Simulation summary

- amorphous SiO2 with 4.1×10¹⁴ OH/cm², reaction O-H* + SiH(NMe2)3 → O-SiH(NMe2)2* + HNMe2 (SiH(NMe2)3 = tris(dimethylamino)silane) at a full inhibitor layer of (dimethylamino)trimethylsilane (bound by SiMe3(NMe2) + H* → SiC3H9* + C2H7N; 2.8 per nm²), less one molecule per cell,, 1.45 nm² periodic slab, gas held at 10 Pa: transition-state theory on optB88-vdW//r2SCAN+rVV10 (remark: not checked against measurements; a higher saddle may lie on the way; an unconfirmed saddle; one patch of a glass that a learned potential made; the slab has a lower form; with estimated vibrations) Arrhenius activation energy Ea with the adsorbed state as initial state, T = 250 °C 0.94 eV, log10 of the rate constant from the adsorbed state in s⁻¹ at 250 °C 2.2, log10 of the probability of reaction per gas-surface collision at 250 °C -7.8
- NH2/NH-terminated amorphous Si3N4 (4.3 NH2/nm², 4.3 NH/nm²), reaction N-H* + Ru(tmm)(CO)3 → N-Ru(CO)3(tmm·H)* (Ru(tmm)(CO)3 = tricarbonyl(trimethylenemethane)ruthenium) at a full inhibitor layer of dichlorodimethylsilane (bound by SiMe2Cl2 + H* → SiC2H6Cl* + HCl; 2.6 per nm²), less one molecule per cell,, 1.16 nm² periodic slab, gas held at 10 Pa: transition-state theory on HSE06-D3(BJ)//r2SCAN+rVV10 (remark: not checked against measurements; from a constrained structure, not a true saddle; its edge-sharing tetrahedra may be unusually reactive; one patch of a glass that a learned potential made; the slab has a lower form; the true top may be higher; with estimated vibrations) Arrhenius activation energy Ea with the adsorbed state as initial state, T = 250 °C 1.23 eV, log10 of the rate constant from the adsorbed state in s⁻¹ at 250 °C 1.3, log10(k_−1/s⁻¹) for the reverse step at 250 °C 6.7, log10 of the forward turnover frequency in s⁻¹ at 250 °C, neglecting the reverse reaction -7.2